First-principles data

Ba2Cu2O3 (C2/m) by PBEsol (remark: doubtful) → hole mass (harmonic mean over directions) 3.713 m_e
MgCdZn5Se7 (R3m) by MACE-MPA-0 (machine-learned potential) → volume 25.1 Å³/atom
Zr2NbIr (Ama2) by r2SCAN → density of states within about 0.2 eV of the Fermi level 0.927 states/eV per atom
Y2Pt2Te (P-6m2) by r2SCAN → calculated band gap 0.00 eV